{"compound": "Nb22Cd5C22", "space_group": "I4/mmm", "method": "r²SCAN", "solar-weighted absorptance of a planar surface [%]": 32, "−ε′/ε″ (633 nm)": 0.74, "reflectance (633 nm) [%]": 64, "reflectivity difference ΔR between polarisations at λ = 633 nm [points]": 14, "plasma frequency anisotropy ωp,mid/ωp,max along the principal axes": 1, "T_vis (daylight, 10 nm thick film) [%]": 36}
{"compound": "K2TlF3", "space_group": "I4/mmm", "method": "r2SCAN+rVV10", "mean atomic volume [Å³ per atom]": 19}
{"compound": "ScNbB4", "space_group": "Immm", "method": "r²SCAN", "line resistivity at 8 nm linewidth and 300 K (square cross-section, r2SCAN) [μΩ·cm]": 31.3}
{"compound": "CuNb3O8", "space_group": "P21/c", "method": "the Bethe-Salpeter equation (on r2SCAN's bands)", "Eb^BSE (lowest singlet exciton) [eV]": 0.269, "E(first non-dark singlet) − E(S1) [meV]": 16, "ΔEST [meV]": 25.2}
{"compound": "Hg2Mo2O7", "space_group": "P-1", "method": "HSE06", "computed Eg^dir [eV]": 3.67}
{"compound": "Nb5Co3B10", "space_group": "C2/m", "method": "r2SCAN, at 300 K with vibrations", "r2SCAN volume at 300 K including vibrational effects [Å³ per atom]": 9.52}
{"compound": "KSb(BF4)F3", "space_group": "R3m", "method": "HSE06", "computed Eg^dir [eV]": 6.98}
{"compound": "LaMgSbO", "space_group": "P4/nmm", "method": "r²SCAN", "mean atomic volume [Å³ per atom]": 23}
{"compound": "MgAlSi", "space_group": "Pnma", "method": "r²SCAN", "total magnetic moment per atom [Bohr magnetons per atom]": 0.0}
{"compound": "La2MgTiO6 (lanthanum magnesium titanate)", "space_group": "Pmma", "method": "r2SCAN, of the electrons alone, at long wavelengths", "refractive index n": 2.219, "birefringence Δn": 0.058}
{"compound": "NaLi(BF4)2", "space_group": "I-4m2", "method": "r²SCAN", "formation energy [eV/atom]": -3.1}
{"compound": "Hf2V3Os", "space_group": "P63/mmc", "method": "r²SCAN", "width of the photon-energy interval showing hyperbolic behaviour [eV]": 0.00, "C*": 5, "L*": 82, "a*": 2, "yellowness (b*)": 4, "minimum plasma energy over polarizations [eV]": 2.06}
{"compound": "GeBr2", "space_group": "P-3m1", "method": "r2SCAN+rVV10", "static εr": 115}
{"compound": "Cs2KSc3Hf2S10", "space_group": "Cm", "method": "r2SCAN+rVV10", "lowest optical phonon frequency ω_opt(Γ) [cm-1]": 19, "wavenumber of the highest vibrational mode at the Brillouin zone center with TO–LO splitting [cm-1]": 370}
{"compound": "SiClF2", "space_group": "P21/c", "method": "r2SCAN+rVV10", "formation energy [eV/atom]": -2.6}
{"compound": "CsRbI3", "space_group": "Cm", "method": "r2SCAN+rVV10", "photon-energy span of the optically clear window above the lowest-lying plasmon mode [eV]": 2.15, "width of the photon-energy interval showing hyperbolic behaviour [eV]": 2.60, "C*": 7, "L*": 66, "a*": -2, "yellowness (b*)": 7}